First-principles data

crystal & system & method & remark & isotropic ¹¹⁵In HFCC [MHz] & ¹¹⁵In HFCC (smallest-magnitude principal component) [MHz] & principal value of A(¹¹⁵In) with the second-largest magnitude [MHz] & ¹¹⁵In HFCC (largest-magnitude principal component) [MHz] \\
\hline
am-InGaZnO$_4$ & In atom (neighbours O at 2.07, 2.13, 2.17, 2.19 and 2.22 Å; nearest metal Zn at 3.06 Å; 4.19 Å from the defect) at an O vacancy (charge +1; the missing O was bonded to 1 In and 3 Zn; nearest metals Zn at 2.0 Å, In at 2.1 Å, Zn at 2.2 Å, Zn at 2.5 Å and Zn at 3.4 Å) & LAK on r2SCAN geometries & not checked against measurements; a learned potential made the glass; it may ionize in a larger cell; the isotropic part lacks core polarization; this form is never the stable one in HSE06 & 97.0 & 96.0 & 97.0 & 99.0 \\